First-principles data

At the transition-state theory with Eckart tunneling on PW6B95-D3(BJ)//ωB97X-D3(BJ) level, the gas-phase oxidative addition Ru(chd)(CO)2 + PH3 → RuH(PH2)(chd)(CO)2 (chd: 1,3-cyclohexadiene) (remark: the same calculation in ωB97M-V missed its lab check on rates; overstated, as the saddle lies below the reactants; may be far slower at low pressure; the pair may be trapped as a complex) shows a log10 of the rate constant in cm³ molecule⁻¹ s⁻¹ (100 °C, high-pressure limit) of -9.5, a log10 of the rate constant in cm³ molecule⁻¹ s⁻¹ (200 °C, high-pressure limit) of -9.9, a log10 of the rate constant in cm³ molecule⁻¹ s⁻¹ (300 °C, high-pressure limit) of -10.5 and a log10 of the rate constant in cm³ molecule⁻¹ s⁻¹ (400 °C, high-pressure limit) of -11.0.
According to transition-state theory with Eckart tunneling on ωB97M-V//ωB97X-D3(BJ), the homogeneous gas reaction in which Co(CH$_2$CHCH$_2$)(CO)$_3$ and Al(C$_2$H$_5$)$_3$ swap ligands to yield Co(C$_2$H$_5$)(CO)$_3$ and Al(CH$_2$CHCH$_2$)(C$_2$H$_5$)$_2$ (remark: not checked against measurements; a lower saddle may exist) has a log10 of the rate constant in cm³ molecule⁻¹ s⁻¹ (100 °C, high-pressure limit) of -24.3, a log10 of the rate constant in cm³ molecule⁻¹ s⁻¹ (200 °C, high-pressure limit) of -22.7, a log10 of the rate constant in cm³ molecule⁻¹ s⁻¹ (300 °C, high-pressure limit) of -21.6 and a log10 of the rate constant in cm³ molecule⁻¹ s⁻¹ (400 °C, high-pressure limit) of -20.7.
At the transition-state theory with Eckart tunneling on ωB97M-V//ωB97X-D3(BJ) level, the reaction of GaH(CH$_3$)$_2$ with H$_2$ to form GaH$_2$(CH$_3$) and CH$_4$ in the gas phase (remark: this method missed its lab check on rates) shows a log10 of the rate constant in cm³ molecule⁻¹ s⁻¹ (100 °C, high-pressure limit) of -30.4, a log10 of the rate constant in cm³ molecule⁻¹ s⁻¹ (200 °C, high-pressure limit) of -26.7, a log10 of the rate constant in cm³ molecule⁻¹ s⁻¹ (300 °C, high-pressure limit) of -24.1 and a log10 of the rate constant in cm³ molecule⁻¹ s⁻¹ (400 °C, high-pressure limit) of -22.3.
According to transition-state theory with Eckart tunneling on r2SCAN-D4//ωB97X-D3(BJ), the gas-phase protolysis W(CH3)5F + HF → W(CH3)4F2 + CH4 (remark: the same calculation in ωB97M-V missed its lab check on rates) has a log10 of the rate constant in cm³ molecule⁻¹ s⁻¹ (100 °C, high-pressure limit) of -14.5, a log10 of the rate constant in cm³ molecule⁻¹ s⁻¹ (200 °C, high-pressure limit) of -14.5, a log10 of the rate constant in cm³ molecule⁻¹ s⁻¹ (300 °C, high-pressure limit) of -14.4 and a log10 of the rate constant in cm³ molecule⁻¹ s⁻¹ (400 °C, high-pressure limit) of -14.3.
According to transition-state theory with Eckart tunneling on ωB97M-V//ωB97X-D3(BJ), the gas-phase protolysis SnCl3I + HI → SnCl2I2 + HCl (remark: this method missed its lab check on rates) has a log10 of the rate constant in cm³ molecule⁻¹ s⁻¹ (100 °C, high-pressure limit) of -24.8, a log10 of the rate constant in cm³ molecule⁻¹ s⁻¹ (200 °C, high-pressure limit) of -22.4, a log10 of the rate constant in cm³ molecule⁻¹ s⁻¹ (300 °C, high-pressure limit) of -20.7 and a log10 of the rate constant in cm³ molecule⁻¹ s⁻¹ (400 °C, high-pressure limit) of -19.5.
At the transition-state theory with Eckart tunneling on r2SCAN-D4//ωB97X-D3(BJ) level, the gas-phase protolysis Rh(MeCp)(chd) + HI → Rh(chd)I + MeCpH (MeCpH: 1-methylcyclopentadiene, chd: 1,3-cyclohexadiene) (remark: the same calculation in ωB97M-V missed its lab check on rates) shows a log10 of the rate constant in cm³ molecule⁻¹ s⁻¹ (100 °C, high-pressure limit) of -18.1, a log10 of the rate constant in cm³ molecule⁻¹ s⁻¹ (200 °C, high-pressure limit) of -17.2, a log10 of the rate constant in cm³ molecule⁻¹ s⁻¹ (300 °C, high-pressure limit) of -16.6 and a log10 of the rate constant in cm³ molecule⁻¹ s⁻¹ (400 °C, high-pressure limit) of -16.1.
According to transition-state theory with Eckart tunneling on r2SCAN-D4//ωB97X-D3(BJ), the gas-phase protolysis Pt(CH3)3Cp + HBr → Pt(CH3)2CpBr + CH4 (remark: the same calculation in ωB97M-V missed its lab check on rates) has a log10 of the rate constant in cm³ molecule⁻¹ s⁻¹ (100 °C, high-pressure limit) of -27.0, a log10 of the rate constant in cm³ molecule⁻¹ s⁻¹ (200 °C, high-pressure limit) of -24.2, a log10 of the rate constant in cm³ molecule⁻¹ s⁻¹ (300 °C, high-pressure limit) of -22.4 and a log10 of the rate constant in cm³ molecule⁻¹ s⁻¹ (400 °C, high-pressure limit) of -21.1.
At the transition-state theory with Eckart tunneling on CCSD(T)//ωB97X-D3(BJ) level, the reaction of Ta(CH$_3$)Cl$_2$I$_2$ with HI to form TaCl$_2$I$_3$ and CH$_4$ in the gas phase (remark: the same calculation in ωB97M-V missed its lab check on rates; its basis overbinds saddles with such heavy atoms, so the barrier is probably too low) shows a log10 of the rate constant in cm³ molecule⁻¹ s⁻¹ (100 °C, high-pressure limit) of -18.8, a log10 of the rate constant in cm³ molecule⁻¹ s⁻¹ (200 °C, high-pressure limit) of -17.9, a log10 of the rate constant in cm³ molecule⁻¹ s⁻¹ (300 °C, high-pressure limit) of -17.3 and a log10 of the rate constant in cm³ molecule⁻¹ s⁻¹ (400 °C, high-pressure limit) of -16.8.
At the transition-state theory with Eckart tunneling on r2SCAN-D4//ωB97X-D3(BJ) (ωB97X-V for some structures) level, gas-phase SiH$_4$ addition to MoO$_2$(acac)2 forming Mo(SiH$_3$O)(acac)2(OH) (acac: acetylacetonate) (remark: not checked against measurements; needs a change of spin, so may be far slower; may be far slower at low pressure; a path in another spin may be far faster) shows a log10 of the rate constant in cm³ molecule⁻¹ s⁻¹ (100 °C, singlet path, high-pressure limit) of -28.3, a log10 of the rate constant in cm³ molecule⁻¹ s⁻¹ (200 °C, singlet path, high-pressure limit) of -25.4, a log10 of the rate constant in cm³ molecule⁻¹ s⁻¹ (300 °C, singlet path, high-pressure limit) of -23.4 and a log10 of the rate constant in cm³ molecule⁻¹ s⁻¹ (400 °C, singlet path, high-pressure limit) of -21.9.
According to transition-state theory with Eckart tunneling on PBE0-D3(BJ)//ωB97X-D3(BJ), the gas-phase reaction Ru(cyclo[CHCHCHCHN])(EtCp) + SiH(OSiH3)3 → RuH(cyclo[CHCHCHCHN]) + Si(OSiH3)3(cyclo[C(CH2CH3)CHCHCHCH]) (second reactant: a molecular model of a hydride; surface modeled: silica) (remark: not checked against measurements; in ωB97M-V at 300 °C it's limited by the products' separation, so only an upper bound) has a log10 of the rate constant in cm³ molecule⁻¹ s⁻¹ (100 °C, high-pressure limit) of -55.5, a log10 of the rate constant in cm³ molecule⁻¹ s⁻¹ (200 °C, high-pressure limit) of -45.6, a log10 of the rate constant in cm³ molecule⁻¹ s⁻¹ (300 °C, high-pressure limit) of -39.1 and a log10 of the rate constant in cm³ molecule⁻¹ s⁻¹ (400 °C, high-pressure limit) of -34.6.
At the transition-state theory with Eckart tunneling on ωB97M-V//ωB97X-D3(BJ) level, the reaction of Ta(NH$_2$)$_2$F$_3$ with NH$_3$ to form Ta(NH$_2$)$_3$F$_2$ and HF in the gas phase (remark: this method missed its lab check on rates) shows a log10 of the rate constant in cm³ molecule⁻¹ s⁻¹ (100 °C, high-pressure limit) of -22.9, a log10 of the rate constant in cm³ molecule⁻¹ s⁻¹ (200 °C, high-pressure limit) of -20.9, a log10 of the rate constant in cm³ molecule⁻¹ s⁻¹ (300 °C, high-pressure limit) of -19.6 and a log10 of the rate constant in cm³ molecule⁻¹ s⁻¹ (400 °C, high-pressure limit) of -18.7.
According to transition-state theory with Eckart tunneling on PW6B95-D3(BJ)//ωB97X-D3(BJ), the gas-phase addition MoO2Br2 + HF → MoO(OH)Br2F (remark: not checked against measurements; may be far slower at low pressure) has a log10 of the rate constant in cm³ molecule⁻¹ s⁻¹ (100 °C, high-pressure limit) of -21.5, a log10 of the rate constant in cm³ molecule⁻¹ s⁻¹ (200 °C, high-pressure limit) of -19.8, a log10 of the rate constant in cm³ molecule⁻¹ s⁻¹ (300 °C, high-pressure limit) of -18.6 and a log10 of the rate constant in cm³ molecule⁻¹ s⁻¹ (400 °C, high-pressure limit) of -17.8.
At the transition-state theory with Eckart tunneling on CCSD(T)//ωB97X-D3(BJ) level, the reaction of Nb(CH$_3$O)Cl$_4$ with CH$_3$OH to form Nb(CH$_3$O)$_2$Cl$_3$ and HCl in the gas phase (remark: the same calculation in ωB97M-V missed its lab check on rates; overstated, as the saddle lies below the reactants; its basis overbinds saddles with such heavy atoms, so the barrier is probably too low) shows a log10 of the rate constant in cm³ molecule⁻¹ s⁻¹ (100 °C, high-pressure limit) of -13.8, a log10 of the rate constant in cm³ molecule⁻¹ s⁻¹ (200 °C, high-pressure limit) of -14.0, a log10 of the rate constant in cm³ molecule⁻¹ s⁻¹ (300 °C, high-pressure limit) of -14.1 and a log10 of the rate constant in cm³ molecule⁻¹ s⁻¹ (400 °C, high-pressure limit) of -14.1.
According to transition-state theory with Eckart tunneling on PBE0-D3(BJ)//ωB97X-D3(BJ), the gas-phase ligand exchange Ta((CH3)3CN)(N(CH3)2)3 + SiH2Cl2 → TaH((CH3)3CN)(N(CH3)2)2 + SiHCl2N(CH3)2 (remark: not checked against measurements) has a log10 of the rate constant in cm³ molecule⁻¹ s⁻¹ (100 °C, high-pressure limit) of -19.5, a log10 of the rate constant in cm³ molecule⁻¹ s⁻¹ (200 °C, high-pressure limit) of -18.7, a log10 of the rate constant in cm³ molecule⁻¹ s⁻¹ (300 °C, high-pressure limit) of -18.2 and a log10 of the rate constant in cm³ molecule⁻¹ s⁻¹ (400 °C, high-pressure limit) of -17.8.
At the transition-state theory with Eckart tunneling on PW6B95-D3(BJ)//ωB97X-D3(BJ) level, the gas-phase protolysis Ga(CH3O)2(CH3) + CH3OH → Ga(CH3O)3 + CH4 (remark: the same calculation in ωB97M-V missed its lab check on rates) shows a log10 of the rate constant in cm³ molecule⁻¹ s⁻¹ (100 °C, high-pressure limit) of -24.2, a log10 of the rate constant in cm³ molecule⁻¹ s⁻¹ (200 °C, high-pressure limit) of -22.3, a log10 of the rate constant in cm³ molecule⁻¹ s⁻¹ (300 °C, high-pressure limit) of -21.0 and a log10 of the rate constant in cm³ molecule⁻¹ s⁻¹ (400 °C, high-pressure limit) of -20.0.
According to transition-state theory with Eckart tunneling on ωB97M-V//ωB97X-D3(BJ), the gas-phase protolysis MoHCp(CO)3 + HCOOH → MoH(HCOO)(CO)3 + CpH (remark: this method missed its lab check on rates) has a log10 of the rate constant in cm³ molecule⁻¹ s⁻¹ (100 °C, high-pressure limit) of -39.6, a log10 of the rate constant in cm³ molecule⁻¹ s⁻¹ (200 °C, high-pressure limit) of -34.5, a log10 of the rate constant in cm³ molecule⁻¹ s⁻¹ (300 °C, high-pressure limit) of -31.1 and a log10 of the rate constant in cm³ molecule⁻¹ s⁻¹ (400 °C, high-pressure limit) of -28.6.
According to transition-state theory with Eckart tunneling on ωB97M-V//ωB97X-D3(BJ), VOCl$_3$(g) + CH$_3$CH(CH$_3$)OH(g) → VO(CH$_3$CH(CH$_3$)O)Cl$_2$(g) + HCl(g) (remark: this method missed its lab check on rates) has a log10 of the rate constant in cm³ molecule⁻¹ s⁻¹ (100 °C, high-pressure limit) of -19.5, a log10 of the rate constant in cm³ molecule⁻¹ s⁻¹ (200 °C, high-pressure limit) of -18.7, a log10 of the rate constant in cm³ molecule⁻¹ s⁻¹ (300 °C, high-pressure limit) of -18.1 and a log10 of the rate constant in cm³ molecule⁻¹ s⁻¹ (400 °C, high-pressure limit) of -17.6.
At the transition-state theory with Eckart tunneling on PBE0-D3(BJ)//ωB97X-D3(BJ) level, the gas-phase abstraction Rh(EtCp)(chd) + OH → Rh(cyclo[C(CH2CH2)CHCHCHCH])(chd) + H2O (chd: 1,3-cyclohexadiene) (remark: not checked against measurements; overstated, as the saddle lies below the reactants) shows a log10 of the rate constant in cm³ molecule⁻¹ s⁻¹ (100 °C, high-pressure limit) of -10.9, a log10 of the rate constant in cm³ molecule⁻¹ s⁻¹ (200 °C, high-pressure limit) of -11.4, a log10 of the rate constant in cm³ molecule⁻¹ s⁻¹ (300 °C, high-pressure limit) of -11.7 and a log10 of the rate constant in cm³ molecule⁻¹ s⁻¹ (400 °C, high-pressure limit) of -11.9.
According to transition-state theory with Eckart tunneling on PW6B95-D3(BJ)//ωB97X-D3(BJ), the reaction of Sn(OH)$_3$Cl with H$_2$O to form Sn(OH)$_4$ and HCl in the gas phase (remark: the same calculation in ωB97M-V missed its lab check on rates) has a log10 of the rate constant in cm³ molecule⁻¹ s⁻¹ (100 °C, high-pressure limit) of -20.4, a log10 of the rate constant in cm³ molecule⁻¹ s⁻¹ (200 °C, high-pressure limit) of -19.1, a log10 of the rate constant in cm³ molecule⁻¹ s⁻¹ (300 °C, high-pressure limit) of -18.3 and a log10 of the rate constant in cm³ molecule⁻¹ s⁻¹ (400 °C, high-pressure limit) of -17.6.
At the transition-state theory with Eckart tunneling on ωB97M-V//ωB97X-D3(BJ) level, the gas-phase abstraction Ru(MeCp)2 + O → Ru(cyclo[C(CH2)CHCHCHCH])(MeCp) + OH (remark: not checked against measurements; a lower saddle may exist) shows a log10 of the rate constant in cm³ molecule⁻¹ s⁻¹ (100 °C, high-pressure limit) of -12.8, a log10 of the rate constant in cm³ molecule⁻¹ s⁻¹ (200 °C, high-pressure limit) of -12.6, a log10 of the rate constant in cm³ molecule⁻¹ s⁻¹ (300 °C, high-pressure limit) of -12.5 and a log10 of the rate constant in cm³ molecule⁻¹ s⁻¹ (400 °C, high-pressure limit) of -12.3.
At the transition-state theory with Eckart tunneling on ωB97M-V//ωB97X-D3(BJ) level, the gas-phase ligand exchange Sn(N(CH3)2)4 + Zn(C2H5)2 → Sn(N(CH3)2)3(C2H5) + Zn(N(CH3)2)(C2H5) (remark: not checked against measurements; overstated, as the saddle lies below the reactants) shows a log10 of the rate constant in cm³ molecule⁻¹ s⁻¹ (100 °C, high-pressure limit) of -15.7, a log10 of the rate constant in cm³ molecule⁻¹ s⁻¹ (200 °C, high-pressure limit) of -15.8, a log10 of the rate constant in cm³ molecule⁻¹ s⁻¹ (300 °C, high-pressure limit) of -15.9 and a log10 of the rate constant in cm³ molecule⁻¹ s⁻¹ (400 °C, high-pressure limit) of -15.9.
According to transition-state theory with Eckart tunneling on PBE0-D3(BJ)//ωB97X-D3(BJ), the reaction of Ga(C$_2$H$_5$)F$_2$ with HF to form GaF$_3$ and C$_2$H$_6$ in the gas phase (remark: the same calculation in ωB97M-V missed its lab check on rates) has a log10 of the rate constant in cm³ molecule⁻¹ s⁻¹ (100 °C, high-pressure limit) of -19.1, a log10 of the rate constant in cm³ molecule⁻¹ s⁻¹ (200 °C, high-pressure limit) of -17.9, a log10 of the rate constant in cm³ molecule⁻¹ s⁻¹ (300 °C, high-pressure limit) of -17.0 and a log10 of the rate constant in cm³ molecule⁻¹ s⁻¹ (400 °C, high-pressure limit) of -16.4.
According to transition-state theory with Eckart tunneling on PBE0-D3(BJ)//ωB97X-D3(BJ), the reaction of SiCl(NH$_2$)$_3$ with NH$_3$ to form Si(NH$_2$)$_4$ and HCl in the gas phase (remark: the same calculation in ωB97M-V missed its lab check on rates) has a log10 of the rate constant in cm³ molecule⁻¹ s⁻¹ (100 °C, high-pressure limit) of -17.8, a log10 of the rate constant in cm³ molecule⁻¹ s⁻¹ (200 °C, high-pressure limit) of -17.0, a log10 of the rate constant in cm³ molecule⁻¹ s⁻¹ (300 °C, high-pressure limit) of -16.5 and a log10 of the rate constant in cm³ molecule⁻¹ s⁻¹ (400 °C, high-pressure limit) of -16.1.
According to transition-state theory with Eckart tunneling on PBE0-D3(BJ)//ωB97X-D3(BJ), the gas-phase abstraction reaction of SiH(CH$_3$)$_3$ with NH$_2$ to give Si(CH$_3$)$_3$ and NH$_3$ has a log10 of the rate constant in cm³ molecule⁻¹ s⁻¹ (100 °C, high-pressure limit) of -12.2, a log10 of the rate constant in cm³ molecule⁻¹ s⁻¹ (200 °C, high-pressure limit) of -12.2, a log10 of the rate constant in cm³ molecule⁻¹ s⁻¹ (300 °C, high-pressure limit) of -12.1 and a log10 of the rate constant in cm³ molecule⁻¹ s⁻¹ (400 °C, high-pressure limit) of -12.0.
According to transition-state theory with Eckart tunneling on ωB97M-V//ωB97X-D3(BJ), the protolytic elimination of HBr from WBr₃F₂ + HF to form WBr₂F₃ in the gas phase (remark: this method missed its lab check on rates; overstated, as the saddle lies below the reactants; strong spin-orbit coupling is left out) has a log10 of the rate constant in cm³ molecule⁻¹ s⁻¹ (100 °C, high-pressure limit) of -11.1, a log10 of the rate constant in cm³ molecule⁻¹ s⁻¹ (200 °C, high-pressure limit) of -11.6, a log10 of the rate constant in cm³ molecule⁻¹ s⁻¹ (300 °C, high-pressure limit) of -11.8 and a log10 of the rate constant in cm³ molecule⁻¹ s⁻¹ (400 °C, high-pressure limit) of -12.0.
At the transition-state theory with Eckart tunneling on PW6B95-D3(BJ)//ωB97X-D3(BJ) level, the vapor-phase conversion of WBr₅ to W(N(CH₃)₂)Br₄ by protonolysis with HN(CH₃)₂ (byproduct HBr) (remark: the same calculation in ωB97M-V missed its lab check on rates; strong spin-orbit coupling is left out) shows a log10 of the rate constant in cm³ molecule⁻¹ s⁻¹ (100 °C, high-pressure limit) of -18.7, a log10 of the rate constant in cm³ molecule⁻¹ s⁻¹ (200 °C, high-pressure limit) of -17.9, a log10 of the rate constant in cm³ molecule⁻¹ s⁻¹ (300 °C, high-pressure limit) of -17.4 and a log10 of the rate constant in cm³ molecule⁻¹ s⁻¹ (400 °C, high-pressure limit) of -17.0.
At the transition-state theory with Eckart tunneling on ωB97M-V//ωB97X-D3(BJ) level, the reaction of TiClI$_3$ with HCl to form TiCl$_2$I$_2$ and HI in the gas phase (remark: this method missed its lab check on rates) shows a log10 of the rate constant in cm³ molecule⁻¹ s⁻¹ (100 °C, high-pressure limit) of -21.3, a log10 of the rate constant in cm³ molecule⁻¹ s⁻¹ (200 °C, high-pressure limit) of -19.4, a log10 of the rate constant in cm³ molecule⁻¹ s⁻¹ (300 °C, high-pressure limit) of -18.1 and a log10 of the rate constant in cm³ molecule⁻¹ s⁻¹ (400 °C, high-pressure limit) of -17.2.
According to transition-state theory with Eckart tunneling on r2SCAN-D4//ωB97X-D3(BJ), the gas-phase abstraction ZrF4 + GeH3 → ZrF3 + GeH3F (remark: not checked against measurements) has a log10 of the rate constant in cm³ molecule⁻¹ s⁻¹ (100 °C, high-pressure limit) of -27.1, a log10 of the rate constant in cm³ molecule⁻¹ s⁻¹ (200 °C, high-pressure limit) of -23.3, a log10 of the rate constant in cm³ molecule⁻¹ s⁻¹ (300 °C, high-pressure limit) of -21.0 and a log10 of the rate constant in cm³ molecule⁻¹ s⁻¹ (400 °C, high-pressure limit) of -19.5.
At the transition-state theory with Eckart tunneling on ωB97M-V//ωB97X-D3(BJ) level, the reaction of Rh(CH$_3$O)F$_5$ with CH$_3$OH to form Rh(CH$_3$O)$_2$F$_4$ and HF in the gas phase (remark: this method missed its lab check on rates; spin-contaminated; a ground state's spin is unsure; needs a change of spin, so may be far slower; another path, which needs no crossing of spins, may set the rate; overstated, as the saddle lies below the reactants) shows a log10 of the rate constant in cm³ molecule⁻¹ s⁻¹ (100 °C, quartet path, high-pressure limit) of -9.8, a log10 of the rate constant in cm³ molecule⁻¹ s⁻¹ (200 °C, quartet path, high-pressure limit) of -10.3, a log10 of the rate constant in cm³ molecule⁻¹ s⁻¹ (300 °C, quartet path, high-pressure limit) of -10.7 and a log10 of the rate constant in cm³ molecule⁻¹ s⁻¹ (400 °C, quartet path, high-pressure limit) of -11.0.
At the transition-state theory with Eckart tunneling on r2SCAN-D4//ωB97X-D3(BJ) level, the reaction of AlF$_3$ with PH$_3$ to form Al(PH$_2$)F$_2$ and HF in the gas phase (remark: the same calculation in ωB97M-V missed its lab check on rates) shows a log10 of the rate constant in cm³ molecule⁻¹ s⁻¹ (100 °C, high-pressure limit) of -25.9, a log10 of the rate constant in cm³ molecule⁻¹ s⁻¹ (200 °C, high-pressure limit) of -22.3, a log10 of the rate constant in cm³ molecule⁻¹ s⁻¹ (300 °C, high-pressure limit) of -20.1 and a log10 of the rate constant in cm³ molecule⁻¹ s⁻¹ (400 °C, high-pressure limit) of -18.8.
According to transition-state theory with Eckart tunneling on r2SCAN-D4//ωB97X-D3(BJ), the reaction of TaI$_5$ with H$_2$O$_2$ to form Ta(OOH)I$_4$ and HI in the gas phase (remark: the same calculation in ωB97M-V missed its lab check on rates) has a log10 of the rate constant in cm³ molecule⁻¹ s⁻¹ (100 °C, high-pressure limit) of -16.1, a log10 of the rate constant in cm³ molecule⁻¹ s⁻¹ (200 °C, high-pressure limit) of -15.8, a log10 of the rate constant in cm³ molecule⁻¹ s⁻¹ (300 °C, high-pressure limit) of -15.6 and a log10 of the rate constant in cm³ molecule⁻¹ s⁻¹ (400 °C, high-pressure limit) of -15.3.
According to transition-state theory with Eckart tunneling on PW6B95-D3(BJ)//ωB97X-D3(BJ), the reaction of Al(CH$_3$)$_2$Cl with PH$_3$ to form Al(CH$_3$)$_2$(PH$_2$) and HCl in the gas phase (remark: the same calculation in ωB97M-V missed its lab check on rates) has a log10 of the rate constant in cm³ molecule⁻¹ s⁻¹ (100 °C, high-pressure limit) of -28.4, a log10 of the rate constant in cm³ molecule⁻¹ s⁻¹ (200 °C, high-pressure limit) of -25.2, a log10 of the rate constant in cm³ molecule⁻¹ s⁻¹ (300 °C, high-pressure limit) of -23.1 and a log10 of the rate constant in cm³ molecule⁻¹ s⁻¹ (400 °C, high-pressure limit) of -21.5.